Task: estimate the r²SCAN result for an indium substitutional on aluminum (In(Al)) in RhAl (No. 221) (remark: not checked against measurements).
Answer: solution energy of In relative to bulk In and bulk Al 1.93 eV

Task: estimate the PBEsol on r²SCAN geometries result for Ta on Mo's site in Mo2C (Pbcn) (remark: not checked against measurements).
Answer: solution energy of Ta relative to bulk Ta and bulk Mo -0.76 eV

Task: estimate the PBEsol on r²SCAN geometries result for an interstitial rhodium atom (Rhᵢ) in Ta (No. 136) (remark: not checked against measurements).
Answer: solution energy of Rh relative to bulk Rh 1.78 eV

Task: estimate the PBEsol on r²SCAN geometries result for a gallium substitutional on vanadium (Ga(V)) in VN (No. 187) (element-rich limits at μi = μi(pure element) or where a vacancy formation energy reaches zero, other compounds neglected) (remark: not checked against measurements).
Answer: solution energy of Ga under V-rich conditions, relative to bulk Ga 4.74 eV and solution energy of Ga under N-rich conditions, relative to bulk Ga 1.99 eV

Q: What does PBEsol on r²SCAN geometries give for Rh on Ta's site in Ta2C (P-3m1) (remark: not checked against measurements)?
A: The solution energy of Rh relative to bulk Rh and bulk Ta is 1.78 eV.

Task: estimate the RPBE on r²SCAN geometries result for a titanium substitutional on rhodium (Ti(Rh)) in RhSi (No. 62) (element-rich limits at μi = μi(pure element) or where a vacancy formation energy reaches zero, other compounds neglected) (remark: not checked against measurements).
Answer: solution energy of Ti under Rh-rich conditions, relative to bulk Ti 0.99 eV and solution energy of Ti under Si-rich conditions, relative to bulk Ti -0.59 eV

Q: What does r²SCAN give for an extra Re atom in amorphous Cu50Ta50 (relaxed from the largest voids, mean over sites) (remark: not checked against measurements; a learned potential made the glass)?
A: The solution energy relative to bulk Re is 0.70 eV.

Q: What does r²SCAN give for a zirconium substitutional on tungsten (Zr(W)) in W₂C (No. 162) (element-rich limits at μi = μi(pure element) or where a vacancy formation energy reaches zero, other compounds neglected) (remark: not checked against measurements)?
A: The solution energy of Zr under W-rich conditions, relative to bulk Zr is -1.37 eV and the solution energy of Zr under C-rich conditions, relative to bulk Zr is -1.41 eV.